Within DFT-PBEsol, the (100) facet of Zr-Ni-In compound ZrNi2In5 (space group I4/mmm) (10.8 Å thick film) is found to have an electronic density of states near the Fermi level (within about 0.2 eV) of 0.547 states/eV per atom.
The (11-20) facet of ruthenium boride (RuB) (space group P-6m2) (8.5 Å thick film) was studied in DFT-PBEsol, where its electronic density of states near the Fermi level (within about 0.2 eV) equals 0.475 states/eV per atom.
La3Ag2Al4 (space group C2/m) was studied in DFT (r2SCAN), where its electronic density of states near the Fermi level (within about 0.2 eV) equals 0.639 states/eV per atom.
Within DFT (r2SCAN), the (11-20) facet of Co-Cu-Al compound CoCu5Al (space group R3m) (5.1 Å thick film) (remark: doubtful) is found to have an electronic density of states near the Fermi level (within about 0.2 eV) of 0.395 states/eV per atom.